Simulation summary

Eu2SeTe in R-3m, +1.6% biaxial strain in the (0001) plane by DFT-PBEsol (remark: doubtful) -> density of states N(E) averaged over approximately EF ± 0.2 eV 0.591 states/eV per atom, spin polarisation in the vicinity of the Fermi level 86.34 %
WC-type MoC, uniaxially strained by +0.5% along [0001] by DFT (LDA) -> density of states N(E) averaged over approximately EF ± 0.2 eV 0.209 states/eV per atom, average Fermi velocity 5.691 10⁵ m/s, energy difference ΔE with respect to the unstrained lattice 0.552 meV/atom, applied uniaxial stress (σ > 0 for tension) 4.235 GPa
Si5C2Ge3 in I-4m2 by GFN1-xTB (tight binding) -> density of states N(E) averaged over approximately EF ± 0.2 eV 0.079 states/eV per atom
L1₂-ordered AgPt3 by PW91 -> density of states N(E) averaged over approximately EF ± 0.2 eV 0.957 states/eV per atom, polycrystalline shear modulus in the Voigt-Reuss-Hill approximation 57.27 GPa, Hill Young's modulus EH 156.6 GPa, C11 245.3 GPa, C12 172.0 GPa, C44 77.23 GPa
RhFeO4, isolated sheet by DFT (LDA) -> density of states N(E) averaged over approximately EF ± 0.2 eV 0.905 states/eV per atom, spin polarisation in the vicinity of the Fermi level -21.52 %, max. atomic spin moment ms 1.751 Bohr magnetons
PtSi in F-43m by DFT-PBE -> density of states N(E) averaged over approximately EF ± 0.2 eV 0.407 states/eV per atom, average Fermi velocity 9.558 10⁵ m/s
Cd2PCl in R-3m by PW91 -> density of states N(E) averaged over approximately EF ± 0.2 eV 0.180 states/eV per atom, average Fermi velocity 4.889 10⁵ m/s
cubic GaMn3 in Fm-3m, under biaxial strain of +0.5% in the (001) plane by DFT-PBE (remark: not the ground state; doubtful) -> density of states N(E) averaged over approximately EF ± 0.2 eV 1.060 states/eV per atom, spin polarisation in the vicinity of the Fermi level -28.60 %